WAl4 (space group I4/m) by WC -> DOS near EF (about ±0.2 eV) 0.509 states/eV per atom
Y2ZrC3 (space group P-3m1), using the Y2ZrN3 cell parameters by PBEsol -> DOS near EF (about ±0.2 eV) 0.550 states/eV per atom
Pd2B (space group Pnnm), -0.8% uniaxial strain along [010] by r2SCAN -> DOS near EF (about ±0.2 eV) 0.264 states/eV per atom, ΔE vs. the undeformed cell 0.196 meV per atom, applied uniaxial stress (σ > 0 for tension) -0.604 GPa
Ca3HgO (space group Pm-3m) by optB86b-vdW -> DOS near EF (about ±0.2 eV) 0.629 states/eV per atom, single-crystal elastic constant C44 43.62 GPa
Hf3Pt2NiAl3 (space group P-62m), +1.6% uniaxial strain along [0001] by LDA -> DOS near EF (about ±0.2 eV) 0.320 states/eV per atom, ΔE vs. the undeformed cell 1.667 meV per atom, applied uniaxial stress (σ > 0 for tension) 1.504 GPa
PbSnZn2Te4 (space group R3m) by mBEEF -> DOS near EF (about ±0.2 eV) 0.162 states/eV per atom
PdPt4 (space group C2/m) by LDA -> DOS near EF (about ±0.2 eV) 1.903 states/eV per atom
Hf4Ru3Co (space group Pmmm) by PBEsol -> DOS near EF (about ±0.2 eV) 0.533 states/eV per atom, spin polarisation near the Fermi level 23.90 %, largest on-site spin moment 0.579 μB, magneto-crystalline anisotropy energy per atom (positive values indicate an easy axis) 0.002 meV per atom, MAE density (easy axis if positive) 0.017 MJ/m³, orbital part of the moment on the most strongly magnetic element 0.040 μB